DFT results

PBEsol gives orthorhombic magnesium silicon nitride (Pna21) (+2.25% biaxial strain in the (100) plane, other dimensions held) a calculated band gap of 3.65 eV. Measurements on unstrained MgSiN2 (Pna21) find a band gap of 5.6 eV (X-ray emission and absorption).
r2SCAN predicts that the Mg-Ti-Cu-Ga compound MgTiCu2Ga2 (P-3m1) has a volume of 15.1 Å³/atom.
PBEsol gives vanadium digermanide (P6222) (remark: without LO-TO splitting) a highest zone-center phonon of 286 cm-1.
DD-RSH-CAM gives magnesium nickel oxide (MgNiO2) (Pmmm) (-1.5% uniaxial strain along [001]) a magnetic moment of 0.00 μB/atom.
r2SCAN gives In3P2As (Pmn21) a lowest optical phonon at the zone centre (negative if imaginary) of 45.47 cm⁻¹, a mean lattice thermal conductivity at 300 K of 30.19 W/(m K) and a mean lattice thermal conductivity at 300 K with a single isotope of each element of 30.28 W/(m K).
r2SCAN gives the Nb-Au compound NbAu2 (P6/mmm) a formation energy of -0.17 eV/atom.
HISS gives MgAg2SiTe4 (I-4) a bulk modulus of 43 GPa.
HSE06 predicts that Ru2Al2Ge (P-3m1) (on the lattice of Co2Al2Ge) has a density of states within about 0.2 eV of the Fermi level of 0.357 states/eV per atom.
PBEsol gives RbMgH2F (P4/mmm) a static dielectric constant of 8.5.
PBEsol gives ordered AuInTe0.5Se1.5 (P1) an electron effective mass of 0.42 m_e.
MS1 gives the Ta-Cu-Al compound TaCuAl2 (P4/mmm) a volume of 14.6 Å³/atom.
SOGGA11 gives ordered InP0.2As0.8 (I-4m2) (remark: without LO-TO splitting) a highest zone-center phonon of 291 cm-1.